## hydroxylated (101) surface of α-cristobalite SiO2, 4.9 OH nm⁻², all single silanols, reaction O-SiH2(NHtBu)* → O-SiH2(NH2)* + Me2C=CH2 (alkene elimination; following O-H* + SiH2(NHtBu)2 → O-SiH2(NHtBu)* + tBuNH2; the grafted Si is bonded to one O of the surface), 1.63 nm² cell
transition-state theory on ωB97M-V//r²SCAN+rVV10 results
remark: not checked against measurements
log10(k/s⁻¹) at 100 °C: -14.6
log10(k/s⁻¹) at 200 °C: -8.7
log10(k/s⁻¹) at 300 °C: -4.9
log10(k/s⁻¹) at 400 °C: -2.1

## Al at the Σ13 symmetric tilt grain boundary of hcp Ru with boundary plane (31-40) and tilt axis [0001], substituting for Ru 0.6 Å from the boundary plane, one solute atom per 0.83 nm²
DFT-r2SCAN results
remark: this method missed its lab check
segregation energy from substitutional solution in bulk ruthenium (negative when the solute is bound): -0.74 eV

## surface reaction MoCl4(ads) + AlH2(ads) → AlH2Cl(ads) + MoCl3(ads) on Mo(110)
rev-vdW-DF2 results
remark: this method puts whole depositions too far uphill
reaction energy for separately adsorbed reactants and products: 0.44 eV

## a-InGaZnO4 (cooling rate 270 K/ps), In atom (bonded to 4 O; 3.04 Å from the defect) at interstitial H (charge +1; as a hydroxyl; nearest metals Ga at 2.6 Å, Zn at 2.7 Å, In at 2.7 Å, In at 3.0 Å and In at 3.0 Å)
HSE06 on r²SCAN geometries results
remark: such values missed their lab check, which had only other elements; a learned potential made the glass; includes a lasting rearrangement of the glass; the sign means little, as η is near 1
C_Q (e²qQ/h) of ¹¹⁵In: 138 MHz

## hafnium dioxide [P21/c, #14], baddeleyite structure, axes a < b < c, β = 100°, in tension along [001], other stresses relaxed
DFT-r2SCAN results
strain energy at 1% tensile strain: 0.7 meV per atom
strain energy at 2.5% tensile strain: 4.8 meV per atom
strain energy at 5% tensile strain: 21.0 meV per atom
strain energy at 6.2% tensile strain: 33.1 meV per atom
strain energy at 7.2% tensile strain: 44.3 meV per atom
strain energy at 7.5% tensile strain: 47.3 meV per atom

## Σ25 (534)[11-2] symmetric tilt grain boundary in diamond-cubic Si
DFT-r2SCAN results
remark: from thin grains and few k-points, so it can be tenths of an eV off
highest occupied level minus bulk valence band maximum: 0.02 eV
lowest unoccupied level relative to the bulk conduction band minimum: 0.20 eV

## clean Cu(111), reaction [C2H5S]* + HfCp(NMe2)3 → NMe2* + [C2H5S]Hf(C5H5)(NMe2)2 (HfCp(NMe2)3 = (cyclopentadienyl)tris(dimethylamido)hafnium) at a full inhibitor layer of ethanethiol (bound by EtSH → C2H5S* + ½ H2; 6.1 per nm²), 1.48 nm² cell
r²SCAN+rVV10 results
remark: a surface atom is drawn up, over an unknown barrier; an inhibitor lifts off the surface, over an unknown barrier; an unconfirmed saddle
Bader charge of the reacting Cu atom at the transition state: 0.56 e
Bader charge of the reacting S atom at the transition state: -0.60 e
Bader charge of the reacting Hf atom at the transition state: 2.31 e
Bader charge of the reacting N atom at the transition state: -1.15 e

## gaseous In(HCOO)F2
ωB97X-D3(BJ) results
dipole moment: 3.14 D